DFT results

formula  system  method  remark  result
amorphous InGaZnO4  In atom (neighbours O at 2.08, 2.11, 2.20, 2.24, 2.25 and 2.41 Å; nearest metal Zn at 2.99 Å; 4.59 Å from the defect) at an O vacancy (charge +1; the missing O was bonded to 2 Ga and 1 Zn; nearest metals Ga at 1.7 Å, Zn at 1.9 Å, In at 2.8 Å, Ga at 2.8 Å and In at 3.4 Å)  r²SCAN  a learned potential made the glass; this form is never the stable one in HSE06  s-orbital spin population in the atom's PAW sphere 0.004 electrons; spin-up minus spin-down p occupancy of the atom's PAW sphere 0.002 electrons; d spin density integrated over the atom's PAW sphere 0.001 electrons
amorphous oxide with a metal composition of In:Ga:Zn = 1:4:1  Zn atom (neighbours O at 1.92, 1.98, 2.02 and 2.04 Å; nearest metal Ga at 2.89 Å; 4.64 Å from the defect) at an O vacancy holding two H (charge +1; as H2; the missing O was bonded to 3 Ga; nearest metals Ga at 1.9 Å, Ga at 2.4 Å, Ga at 2.8 Å, Ga at 3.0 Å and Ga at 3.2 Å)  HSE06 on r2SCAN geometries  a learned potential made the glass; this form is never the stable one in HSE06  s-orbital spin population in the atom's PAW sphere 0.002 electrons; spin-up minus spin-down p occupancy of the atom's PAW sphere 0.001 electrons; d spin density integrated over the atom's PAW sphere 0.001 electrons
amorphous In-Ga-Zn oxide (In:Ga:Zn = 1:1:4)  Zn atom (neighbours O at 1.87, 2.01 and 2.17 Å; H at 1.63 Å; nearest metal Ga at 2.62 Å; 1.37 Å from the defect) at an O vacancy holding one H (charge 0; as H on metal; the missing O was bonded to 2 Ga and 2 Zn; nearest metals Zn at 1.4 Å, Ga at 1.9 Å, Ga at 2.3 Å, Zn at 2.6 Å and Zn at 3.0 Å)  LAK on r2SCAN geometries  a learned potential made the glass; this form is never the stable one in HSE06  s-orbital spin population in the atom's PAW sphere -0.004 electrons; spin-up minus spin-down p occupancy of the atom's PAW sphere -0.001 electrons; d spin density integrated over the atom's PAW sphere 0.020 electrons
amorphous oxide with a metal composition of In:Ga:Zn = 1:3:6  H atom (neighbours Ga at 1.61 Å (which has 4 O), Zn at 1.81 Å (4 O); nearest O at 2.32 and 2.48 Å) at an O vacancy holding one H (charge 0; as H on metal; the missing O was bonded to 1 Ga and 3 Zn; nearest metals Zn at 1.5 Å, Ga at 2.1 Å, Zn at 2.6 Å, Zn at 3.1 Å and Ga at 3.2 Å)  LAK on r2SCAN geometries  a learned potential made the glass; this form is never the stable one in HSE06  s-orbital spin population in the atom's PAW sphere 0.002 electrons
amorphous oxide of Ga and Zn in the atomic ratio 5:1  Ga atom (neighbours O at 1.79, 1.84, 1.87 and 1.87 Å; nearest metal Zn at 3.02 Å; 4.48 Å from the defect) at an O vacancy (charge +1; the missing O was bonded to 3 Ga; nearest metals Ga at 1.6 Å, Ga at 2.3 Å, Ga at 2.5 Å, Ga at 2.9 Å and Ga at 3.3 Å)  LAK on r2SCAN geometries  a learned potential made the glass; it may ionize in a larger cell; this form is never the stable one in HSE06  s-orbital spin population in the atom's PAW sphere 0.005 electrons; spin-up minus spin-down p occupancy of the atom's PAW sphere 0.003 electrons; d spin density integrated over the atom's PAW sphere 0.001 electrons
amorphous oxide of Ga and Zn in the atomic ratio 1:5  Zn atom (neighbours O at 1.95, 1.97 and 2.06 Å; nearest metal Zn at 2.70 Å; 1.8 Å from the defect) at an O vacancy (charge +1; the missing O was bonded to 1 Ga and 2 Zn; nearest metals Zn at 1.5 Å, Zn at 1.8 Å, Ga at 2.9 Å, Zn at 3.0 Å and Zn at 3.5 Å)  r²SCAN  a learned potential made the glass; it may ionize in a larger cell; this form is never the stable one in HSE06  s-orbital spin population in the atom's PAW sphere 0.035 electrons; spin-up minus spin-down p occupancy of the atom's PAW sphere 0.025 electrons; d spin density integrated over the atom's PAW sphere 0.029 electrons
amorphous In-Ga-Zn oxide (In:Ga:Zn = 4:2:3)  In atom (neighbours O at 2.06, 2.10, 2.11, 2.13 and 2.20 Å; nearest metal In at 3.13 Å; 5.08 Å from the defect) at an O vacancy (charge +1; the missing O was bonded to 1 In, 1 Ga and 1 Zn; nearest metals Ga at 1.9 Å, Zn at 2.3 Å, In at 2.6 Å, Zn at 3.0 Å and In at 3.5 Å)  HSE06 on r2SCAN geometries  a learned potential made the glass; it may ionize in a larger cell; this form is never the stable one in HSE06  s-orbital spin population in the atom's PAW sphere 0.002 electrons; spin-up minus spin-down p occupancy of the atom's PAW sphere 0.001 electrons; d spin density integrated over the atom's PAW sphere 0.000 electrons
amorphous oxide of In and Zn in the atomic ratio 5:1  In atom (neighbours O at 2.01, 2.07, 2.08 and 2.13 Å; nearest metal In at 3.19 Å; 2.87 Å from the defect) at an O vacancy (charge +1; the missing O was bonded to 3 In and 1 Zn; nearest metals In at 1.7 Å, Zn at 2.4 Å, In at 2.7 Å, In at 2.9 Å and In at 2.9 Å)  LAK on r2SCAN geometries  a learned potential made the glass; it may ionize in a larger cell; this form is never the stable one in HSE06  s-orbital spin population in the atom's PAW sphere 0.005 electrons; spin-up minus spin-down p occupancy of the atom's PAW sphere -0.002 electrons; d spin density integrated over the atom's PAW sphere 0.000 electrons
amorphous oxide with a metal composition of In:Ga:Zn = 1:2:1  In atom (neighbours O at 2.09, 2.14, 2.16, 2.18, 2.21 and 2.31 Å; nearest metal In at 3.16 Å; 4.62 Å from the defect) at an O vacancy (charge +1; the missing O was bonded to 1 In, 2 Ga and 1 Zn; nearest metals Ga at 1.8 Å, In at 1.9 Å, Ga at 2.5 Å, Zn at 2.6 Å and Ga at 3.8 Å)  HSE06 on r2SCAN geometries  a learned potential made the glass; this form is never the stable one in HSE06  s-orbital spin population in the atom's PAW sphere 0.003 electrons; spin-up minus spin-down p occupancy of the atom's PAW sphere 0.002 electrons; d spin density integrated over the atom's PAW sphere 0.001 electrons
amorphous oxide of In and Ga in the atomic ratio 1:1  In atom (neighbours O at 2.09, 2.18, 2.19, 2.21, 2.22 and 2.42 Å; nearest metal Ga at 3.15 Å; 4.11 Å from the defect) at an O vacancy holding one H (charge 0; as H on metal; the missing O was bonded to 2 In and 1 Ga; nearest metals Ga at 1.8 Å, In at 2.3 Å, In at 2.6 Å, In at 3.7 Å and In at 3.7 Å)  HSE06 on r2SCAN geometries  a learned potential made the glass; it may ionize in a larger cell; this form is never the stable one in HSE06  s-orbital spin population in the atom's PAW sphere 0.004 electrons; spin-up minus spin-down p occupancy of the atom's PAW sphere 0.002 electrons; d spin density integrated over the atom's PAW sphere 0.000 electrons
amorphous oxide of Ga and Zn in the atomic ratio 2:1  Ga atom (neighbours O at 1.82, 1.84 and 1.88 Å; nearest metal Ga at 2.74 Å; 1.58 Å from the defect) with the most spin in its sphere at an O vacancy (charge +1; the missing O was bonded to 3 Ga; nearest metals Ga at 1.6 Å, Ga at 1.9 Å, Ga at 2.1 Å, Zn at 3.2 Å and Ga at 3.2 Å)  LAK on r2SCAN geometries  a learned potential made the glass; this form is never the stable one in HSE06  s-orbital spin population in the atom's PAW sphere 0.069 electrons; spin-up minus spin-down p occupancy of the atom's PAW sphere 0.079 electrons; d spin density integrated over the atom's PAW sphere 0.011 electrons
amorphous oxide of Ga and Zn in the atomic ratio 1:1  Ga atom (neighbours O at 1.86, 1.92 and 1.93 Å; nearest metal Zn at 2.87 Å; 1.84 Å from the defect) with the most spin in its sphere at an O vacancy holding one H (charge 0; as H on metal; the missing O was bonded to 2 Ga and 2 Zn; nearest metals Ga at 1.8 Å, Ga at 1.8 Å, Zn at 2.3 Å, Zn at 2.3 Å and Zn at 3.5 Å)  HSE06 on r2SCAN geometries  a learned potential made the glass; this form is never the stable one in HSE06  s-orbital spin population in the atom's PAW sphere 0.156 electrons; spin-up minus spin-down p occupancy of the atom's PAW sphere 0.101 electrons; d spin density integrated over the atom's PAW sphere 0.011 electrons
amorphous oxide of In and Ga in the atomic ratio 1:2  In atom (neighbours O at 2.08, 2.09, 2.14, 2.17, 2.21 and 2.34 Å; nearest metal Ga at 2.85 Å; 5.03 Å from the defect) at an O vacancy (charge +1; the missing O was bonded to 1 In and 3 Ga; nearest metals Ga at 1.8 Å, Ga at 1.8 Å, Ga at 2.3 Å, In at 2.8 Å and Ga at 3.1 Å)  HSE06 on r2SCAN geometries  a learned potential made the glass; this form is never the stable one in HSE06  s-orbital spin population in the atom's PAW sphere 0.004 electrons; spin-up minus spin-down p occupancy of the atom's PAW sphere 0.001 electrons; d spin density integrated over the atom's PAW sphere 0.001 electrons
amorphous oxide of Ga and Zn in the atomic ratio 1:2  Zn atom (neighbours O at 1.86, 1.93 and 1.94 Å; nearest metal Ga at 2.84 Å; 2.45 Å from the defect) at an O vacancy (charge +1; the missing O was bonded to 4 Zn; nearest metals Zn at 1.8 Å, Zn at 2.4 Å, Zn at 2.5 Å, Zn at 2.5 Å and Ga at 3.2 Å)  r²SCAN  a learned potential made the glass; this form is never the stable one in HSE06  s-orbital spin population in the atom's PAW sphere 0.005 electrons; spin-up minus spin-down p occupancy of the atom's PAW sphere 0.007 electrons; d spin density integrated over the atom's PAW sphere 0.005 electrons
amorphous oxide with a metal composition of In:Ga:Zn = 1:3:2  O atom (neighbours Ga at 1.93 Å (which has 5 O), Ga at 1.93 Å (5 O), In at 2.09 Å (5 O); 3.69 Å from the defect) at an O vacancy (charge +1; the missing O was bonded to 1 In, 1 Ga and 1 Zn; nearest metals In at 2.3 Å, Zn at 2.3 Å, Ga at 2.6 Å, Zn at 3.2 Å and Ga at 3.6 Å)  LAK on r2SCAN geometries  a learned potential made the glass; it may ionize in a larger cell; this form is never the stable one in HSE06  s-orbital spin population in the atom's PAW sphere 0.006 electrons; spin-up minus spin-down p occupancy of the atom's PAW sphere 0.064 electrons
amorphous oxide with a metal composition of In:Ga:Zn = 3:1:1  In atom (neighbours O at 2.06, 2.10, 2.12, 2.17 and 2.30 Å; nearest metal In at 3.23 Å; 4.41 Å from the defect) at an O vacancy (charge +1; the missing O was bonded to 3 In and 1 Ga; nearest metals In at 1.9 Å, Ga at 2.0 Å, In at 2.7 Å, In at 2.7 Å and In at 3.6 Å)  LAK on r2SCAN geometries  a learned potential made the glass; this form is never the stable one in HSE06  s-orbital spin population in the atom's PAW sphere 0.004 electrons; spin-up minus spin-down p occupancy of the atom's PAW sphere 0.003 electrons; d spin density integrated over the atom's PAW sphere 0.001 electrons